Relaxed structures from a DFT study of MoO2Cl2 adsorbed on Mo(110) precovered with 3.6 C2H5 per nm²

They can include metastable forms and reference structures, such as a clean host or a free molecule. Learned potentials proposed many of the starting structures, and made any amorphous part.

A slab (C8Cl2H20Mo65O2), relaxed in rev-vdW-DF2 with the first 32 atoms held:
97
Lattice="10.9074 0 0 -3.6358 10.2836 0 0 0 22.5" pbc="T T F"
Mo 0 0 6
Mo 2.727 0 6
Mo 5.454 0 6
Mo 8.181 0 6
Mo -0.909 2.571 6
Mo 1.818 2.571 6
Mo 4.545 2.571 6
Mo 7.272 2.571 6
Mo -1.818 5.142 6
Mo 0.909 5.142 6
Mo 3.636 5.142 6
Mo 6.363 5.142 6
Mo -2.727 7.713 6
Mo 0 7.713 6
Mo 2.727 7.713 6
Mo 5.454 7.713 6
Mo 0.909 1.285 8.226
Mo 3.636 1.285 8.226
Mo 6.363 1.285 8.226
Mo 9.089 1.285 8.226
Mo 0 3.856 8.226
Mo 2.727 3.856 8.226
Mo 5.454 3.856 8.226
Mo 8.181 3.856 8.226
Mo -0.909 6.427 8.226
Mo 1.818 6.427 8.226
Mo 4.545 6.427 8.226
Mo 7.272 6.427 8.226
Mo -1.818 8.998 8.226
Mo 0.909 8.998 8.226
Mo 3.636 8.998 8.226
Mo 6.363 8.998 8.226
Mo -0.909 2.605 10.441
Mo 1.825 2.58 10.446
Mo 4.544 2.595 10.434
Mo 1.787 10.229 10.398
Mo -0.931 10.278 10.444
Mo 8.155 0.001 10.457
Mo 7.296 2.591 10.466
Mo 0.911 5.15 10.484
Mo 3.657 5.145 10.483
Mo 6.386 5.136 10.492
Mo -1.823 5.16 10.478
Mo -0.006 7.696 10.476
Mo 2.722 7.692 10.457
Mo 5.441 7.723 10.505
Mo 8.178 7.705 10.479
Mo 7.258 10.271 10.473
Mo 6.236 1.24 12.521
Mo 3.594 1.222 12.608
Mo 0.93 1.36 12.596
Mo 2.754 3.773 12.627
Mo 0.058 3.86 12.623
Mo -0.907 6.371 12.626
Mo 4.562 6.351 12.6
Mo 0.902 8.972 12.565
Mo 6.393 9.016 12.618
Mo 9.168 1.302 12.657
Mo 8.218 3.831 12.707
Mo 7.277 6.432 12.713
Mo 1.845 6.5 12.71
Mo -1.834 9.063 12.688
Mo 3.604 9.061 12.721
Mo 5.373 3.821 12.771
O 5.079 9.979 14.002
O 8.783 2.547 14.284
C 1.222 3.042 14.416
C 3.379 7.154 14.415
C -0.242 9.852 14.367
C 8.472 5.729 14.497
H 3.615 0.656 14.639
Mo 7.305 1.29 14.612
H 1.262 1.904 14.577
H 2.32 3.325 14.599
H 6.618 7.035 14.56
H -1.414 6.168 14.726
H 1.216 6.451 14.665
H 4.311 6.602 14.737
H 3.556 8.213 14.739
H -2.412 9.186 14.668
H 0.693 9.346 14.736
H 8.524 4.691 14.873
Cl 5.849 3.246 15.241
C 7.379 6.479 15.24
C 2.204 6.627 15.235
C -1.417 9.37 15.215
H 0.286 4.64 15.608
H -0.52 3.062 15.725
C 0.458 3.554 15.655
H 2.439 5.664 15.705
H -1.172 8.433 15.735
H 6.75 5.793 15.822
H 7.752 7.292 15.876
H 1.897 7.359 15.998
H -1.724 10.125 15.956
Cl 2.751 10.216 16.314
H 1.022 3.346 16.581

A slab (C8H20Mo64), relaxed in rev-vdW-DF2 with the first 32 atoms held:
92
Lattice="10.9074 0 0 -3.6358 10.2836 0 0 0 22.5" pbc="T T F"
Mo 0 0 6
Mo 2.727 0 6
Mo 5.454 0 6
Mo 8.181 0 6
Mo -0.909 2.571 6
Mo 1.818 2.571 6
Mo 4.545 2.571 6
Mo 7.272 2.571 6
Mo -1.818 5.142 6
Mo 0.909 5.142 6
Mo 3.636 5.142 6
Mo 6.363 5.142 6
Mo -2.727 7.713 6
Mo 0 7.713 6
Mo 2.727 7.713 6
Mo 5.454 7.713 6
Mo 0.909 1.285 8.226
Mo 3.636 1.285 8.226
Mo 6.363 1.285 8.226
Mo 9.089 1.285 8.226
Mo 0 3.856 8.226
Mo 2.727 3.856 8.226
Mo 5.454 3.856 8.226
Mo 8.181 3.856 8.226
Mo -0.909 6.427 8.226
Mo 1.818 6.427 8.226
Mo 4.545 6.427 8.226
Mo 7.272 6.427 8.226
Mo -1.818 8.998 8.226
Mo 0.909 8.998 8.226
Mo 3.636 8.998 8.226
Mo 6.363 8.998 8.226
Mo 5.454 0.006 10.467
Mo 8.172 0.011 10.45
Mo 1.818 2.574 10.464
Mo 4.55 2.593 10.453
Mo 7.269 2.557 10.453
Mo 9.991 2.567 10.467
Mo 0.907 5.147 10.474
Mo 3.631 5.15 10.469
Mo 6.377 5.138 10.472
Mo 9.086 5.144 10.461
Mo 0.002 7.709 10.471
Mo 2.726 7.709 10.46
Mo 5.451 7.714 10.478
Mo 8.182 7.699 10.476
Mo -0.921 10.279 10.458
Mo 7.268 10.263 10.457
Mo 3.663 1.248 12.616
Mo 0.874 1.335 12.617
Mo 6.38 1.268 12.609
Mo 9.069 1.303 12.609
Mo 0.038 3.831 12.639
Mo 2.73 3.785 12.637
Mo 5.414 3.823 12.603
Mo 8.211 3.855 12.619
Mo -0.905 6.371 12.619
Mo 4.567 6.353 12.589
Mo 0.899 8.994 12.597
Mo 3.567 9.002 12.642
Mo 6.373 9.031 12.553
Mo 7.267 6.432 12.7
Mo 1.819 6.458 12.694
Mo -1.801 9.058 12.683
C 1.169 3.007 14.43
C 8.462 5.549 14.398
C 3.389 7.24 14.358
C -0.239 9.856 14.396
H 3.575 0.673 14.645
H 1.236 1.871 14.586
H 2.255 3.315 14.63
H 3.586 8.327 14.642
H 8.488 4.448 14.67
H -1.405 5.912 14.673
H 1.246 6.493 14.675
H 4.33 6.708 14.698
H 6.687 6.916 14.664
H -2.414 9.177 14.66
H 0.699 9.371 14.789
C 2.235 6.722 15.219
C -1.428 9.356 15.22
C 7.418 6.254 15.258
H 0.245 4.595 15.64
H -0.634 3.048 15.659
C 0.368 3.502 15.652
H 2.507 5.791 15.735
H -1.189 8.41 15.727
H 6.77 5.539 15.784
H 7.864 6.961 15.972
H 1.908 7.474 15.956
H -1.747 10.1 15.969
H 0.87 3.235 16.6
